compound, space group, case, functional, E_vac − E_VBM [eV]
AgAuCl4, C2/c, "(100) surface, ending in Cl over Cl and AgAu, from the bulk band edges", HSE, 7.7
SrP2(11-1) surface, "P21/c, #14", "P termination above P and Sr, from the bulk band edges", HSE, 3.8
LiNbO2(01-111) surface, "R3m, #160", "O termination above Nb, from the bulk band edges", HSE, 3.5
Sr4NiO6, R-3c, "(01-12) surface, ending in half a plane of Sr over O, from the bulk band edges", HSE, 3.0
BaGa2O4(0001) surface, "P6322, #182", "BaO termination above Ga, from the bulk band edges", r²SCAN, 5.6
Mn2GaCr3Se8(11-20) surface, "R-3m, #166", "half a plane of Se termination above half a plane of Cr, half a plane of Se and Mn2GaCrSe4, from the bulk band edges", r²SCAN, 5.9
TeSe5(20-1) surface, "C2, #5", "half a plane of Te termination above Se, from the bulk band edges", r2SCAN+rVV10, 5.0
Rb3Sc2Cl9(11-20) surface, "R-3c, #167", "Rb2Cl2 termination above RbCl, from the bulk band edges", r2SCAN+rVV10, 6.7
C2H2AgClN2S2, P212121, "(010) surface, ending in H (out of NH) over Cl, S, AgC, N (out of NH) and C, from the bulk band edges", r2SCAN+rVV10, 5.7
BeSnAsP, Cc, "(010) surface, ending in As over Sn, from the bulk band edges", HSE, 5.3
Y2TiVO6(010) surface, "P21/c, #14", "O termination above O and Y, from the bulk band edges", HSE, 4.2
BaRh2Si9(010) surface, "C2/c, #15", "half a plane of Si termination above Ba, from the bulk band edges", HSE, 4.6
BiInS3(101) surface, "P21/m, #11", "S termination above S and In, from the bulk band edges", r2SCAN+rVV10, 6.3
ScSbSe3(001) surface, "P21/m, #11", "Se termination above Se and Sb, from the bulk band edges", r2SCAN+rVV10, 5.4
C7H6CuMo2N4O7(102) surface, "P-1, #2", "O termination above O and OH, from the bulk band edges", r2SCAN+rVV10, 6.8
BaSi6N8, Imm2, "(010) surface, ending in 2 N over N, from the bulk band edges", r²SCAN, 6.1